DFT results

[DFT (r2SCAN)] AlTi7 in Fm-3m, #225: Drude plasma frequency = 3.19 eV, root-mean-square Fermi velocity = 2.45 ×10⁵ m/s, ρ·λ = 12.9 ×10⁻¹⁶ Ω m², charge-current spin polarization P_j = 13 %
[DFT (r2SCAN)] Ga2PtY5 in Pbam, #55: Drude plasma frequency = 1.90 eV, root-mean-square Fermi velocity = 2.41 ×10⁵ m/s, ρ·λ = 34.8 ×10⁻¹⁶ Ω m², ω_p,min = 1.25 eV, largest principal plasma frequency = 2.35 eV, product of bulk resistivity and mean free path (ρ_0λ) along the optimal axis = 24.9 ×10⁻¹⁶ Ω m²
[DFT (r2SCAN)] ZnAg8 in I4/mmm, #139: Drude plasma frequency = 8.25 eV, root-mean-square Fermi velocity = 12.6 ×10⁵ m/s, ρ·λ = 9.51 ×10⁻¹⁶ Ω m², ω_p,min = 7.91 eV, largest principal plasma frequency = 8.41 eV, product of bulk resistivity and mean free path (ρ_0λ) along the optimal axis = 9.40 ×10⁻¹⁶ Ω m²
[DFT (r2SCAN)] PtPd2Y3 in P2_1/m, #11: Drude plasma frequency = 3.36 eV, root-mean-square Fermi velocity = 3.98 ×10⁵ m/s, ρ·λ = 18.4 ×10⁻¹⁶ Ω m², ω_p,min = 2.75 eV, largest principal plasma frequency = 3.92 eV, product of bulk resistivity and mean free path (ρ_0λ) along the optimal axis = 14.0 ×10⁻¹⁶ Ω m²
[DFT (r2SCAN)] Zn2CuTi5 in I4/mmm, #139: Drude plasma frequency = 2.86 eV, root-mean-square Fermi velocity = 2.80 ×10⁵ m/s, ρ·λ = 18.9 ×10⁻¹⁶ Ω m², ω_p,min = 1.07 eV, largest principal plasma frequency = 3.42 eV, product of bulk resistivity and mean free path (ρ_0λ) along the optimal axis = 13.6 ×10⁻¹⁶ Ω m²
[DFT (r2SCAN)] Y3Co4Ge4 in Immm: Drude plasma frequency = 1.52 eV, root-mean-square Fermi velocity = 2.43 ×10⁵ m/s, ρ·λ = 55.6 ×10⁻¹⁶ Ω m², ω_p,min = 1.30 eV, largest principal plasma frequency = 1.71 eV, product of bulk resistivity and mean free path (ρ_0λ) along the optimal axis = 43.6 ×10⁻¹⁶ Ω m²
[DFT (r2SCAN)] AgRh2Hf in P4/mmm, #123: Drude plasma frequency = 4.02 eV, root-mean-square Fermi velocity = 3.28 ×10⁵ m/s, ρ·λ = 11.5 ×10⁻¹⁶ Ω m², ω_p,min = 3.46 eV, largest principal plasma frequency = 4.28 eV, product of bulk resistivity and mean free path (ρ_0λ) along the optimal axis = 9.90 ×10⁻¹⁶ Ω m²
[r2SCAN+rVV10] VNiSe4 in Cm, #8: Drude plasma frequency = 2.41 eV, root-mean-square Fermi velocity = 3.36 ×10⁵ m/s, ρ·λ = 31.4 ×10⁻¹⁶ Ω m², ω_p,min = 1.92 eV, largest principal plasma frequency = 2.64 eV, product of bulk resistivity and mean free path (ρ_0λ) along the optimal axis = 24.3 ×10⁻¹⁶ Ω m²
[DFT (r2SCAN)] Co4SrGe6 in I-42m, #121: Drude plasma frequency = 2.49 eV, root-mean-square Fermi velocity = 3.07 ×10⁵ m/s, ρ·λ = 27.1 ×10⁻¹⁶ Ω m², ω_p,min = 1.51 eV, largest principal plasma frequency = 2.86 eV, product of bulk resistivity and mean free path (ρ_0λ) along the optimal axis = 21.2 ×10⁻¹⁶ Ω m²
[DFT (r2SCAN)] YZn6Ga2 in P4/mmm: Drude plasma frequency = 5.79 eV, root-mean-square Fermi velocity = 10.0 ×10⁵ m/s, ρ·λ = 15.4 ×10⁻¹⁶ Ω m², ω_p,min = 5.77 eV, largest principal plasma frequency = 5.84 eV, product of bulk resistivity and mean free path (ρ_0λ) along the optimal axis = 14.7 ×10⁻¹⁶ Ω m²
[DFT (r2SCAN)] GaPdCe in Pnma, #62: Drude plasma frequency = 2.50 eV, root-mean-square Fermi velocity = 2.84 ×10⁵ m/s, ρ·λ = 25.2 ×10⁻¹⁶ Ω m², ω_p,min = 2.33 eV, largest principal plasma frequency = 2.69 eV, product of bulk resistivity and mean free path (ρ_0λ) along the optimal axis = 22.1 ×10⁻¹⁶ Ω m²
[DFT (r2SCAN)] AuCu3Y4 in Pmm2, #25: Drude plasma frequency = 3.47 eV, root-mean-square Fermi velocity = 3.57 ×10⁵ m/s, ρ·λ = 15.7 ×10⁻¹⁶ Ω m², ω_p,min = 2.88 eV, largest principal plasma frequency = 3.93 eV, product of bulk resistivity and mean free path (ρ_0λ) along the optimal axis = 12.5 ×10⁻¹⁶ Ω m²